DFT results

formula  space group  method  result
O2 Tl3 Y6  I4/mmm, #139  r²SCAN+rVV10  volume 24 Å³/atom
Ga1 Ge2 Li1 Se6  Cc, #9  DD-r²SCANH with spin-orbit coupling  lowest direct band-to-band transition energy minus band gap in DD-r2SCANH 0.00 eV
tetragonal SrCuO2  -  r²SCAN+U  formation energy from the elements -2.0 eV/atom
In9 Mg2 Sr3(100) surface  Immm, #71  DFT (r2SCAN)  E_vac − E_F 3.8 eV